DFT results

crystal; symmetry; case; functional; remark; ⁶⁷Zn isotropic hyperfine interaction A_iso [MHz]; ⁶⁷Zn anisotropic hyperfine constant b (A∥ = a + 2b) [MHz]
wurtzite ZnO; P63mc; Ag on Zn's site next to N on O's site, charge +1, spin 1/2, about Cs symmetry, nucleus: Zn with 4 O at 1.92 to 2.10 Å, 2.83 Å from the atom with the most spin, mean of 2 alike; PBEsol on HSE06 geometries; "this charge is never the stable one; the ground state is unsure; the isotropic part lacks core polarization"; 14.3; 2.54
AlN (aluminum nitride); -; Zn dopant on an Al site, charge +1, spin 1, about Cs symmetry, nucleus: Zn with 4 N at 1.92 to 2.15 Å, part of the defect, 2.12 Å from the atom with the most spin; hybrid DFT (HSE06); the isotropic part lacks core polarization; -68.8; -2.17
InGaZnO4; P2/m; Li on Zn's site next to Zn on Ga's site, Ga and Zn ordered in rows, charge +1, spin 3/2, about C1 symmetry, nucleus: Zn with 4 O at 1.94 to 1.98 Å, 6.26 Å from the atom with the most spin; PBEsol on HSE06 geometries; the isotropic part lacks core polarization; -5.62; 1.81